Simulation summary

1. substitutional Ga on an Hf site near the amorphous HfO2/amorphous InGaZn4O7 interface, interface 1, depth 1.0 Å into a-HfO2, 7 oxygen neighbors: TASK (remark: one site in one model; shallow levels aren't counted; includes a wider rearrangement of the stack) energetically favored charge state with the Fermi level at the top of the valence band of amorphous InGaZn4O7 1 e, most stable charge state when EF lies at the CBM of a-InGaZn4O7 -1 e